First-principles data

Formula & Space group & Theory & Remark & Mean atomic volume [Å3/atom] \\
\hline
Au$_2$SnSrZn & I$\bar{4}$m2 & PET-OMAD-S (machine-learned potential) & - & 22.6 \\
Co$_8$Mo & I4/mmm & EAM (force field) & - & 11.7 \\
AsAuTe$_4$ & C2/m & PET-OMat-S (machine-learned potential) & - & 27.8 \\
Zr3TiNi8 & Immm & EAM (force field) & doubtful: it relaxed to a cell whose proportions differ from the given one's by over 8% & 13.5 \\
Zn4Si3GeO12 & R3 & MACE-MPA-0 (machine-learned potential) & - & 9.0 \\
N$_4$SeTeZr$_4$ & C2/m & DFT-PBEsol & - & 15.6 \\
Al$_2$In$_4$Sr$_3$ & C2/m & MACE-MPA-0 (machine-learned potential) & - & 29.4 \\
As$_3$Bi$_2$La$_8$SbTe$_2$ & P$\bar{1}$ & PET-OMat-S (machine-learned potential) & - & 33.3 \\